Computed values

We ran DFT-r2SCAN on Li4IrTcO6 in C2 and found that its saturation magnetic polarisation Js is 0.22 T.

When HfCoIn in P-62m is calculated with DFT-r2SCAN, the saturation magnetic polarisation Js is 0.074 T and the spin polarization of the density of states at the Fermi level is -19 %.

We ran DFT-r2SCAN on K2Cr2NpS6 in C2/m and found that its saturation magnetic polarisation Js is 0.40 T.

We ran DFT-r2SCAN on YCo4As2 in P42/mnm and found that its saturation magnetic polarisation Js is 0.71 T and its spin polarization of the density of states at the Fermi level is -42 %.

When ScMn3Ni8 in P3m1 is calculated with DFT-r2SCAN, the saturation magnetic polarisation Js is 1.25 T and the spin polarization of the density of states at the Fermi level is -62 %.

We ran DFT-r2SCAN on ZrTaC in P3m1 and found that its saturation magnetic polarisation Js is 0.15 T and its spin polarization of the density of states at the Fermi level is -43 %.

We ran r²SCAN+U on Li2AgNiF6 in P1 and found that its saturation magnetic polarisation Js is 0.10 T.

When CrCo2Pt in P4/mmm is calculated with DFT-r2SCAN, the saturation magnetic polarisation Js is 0.028 T and the spin polarization of the density of states at the Fermi level is 89 %.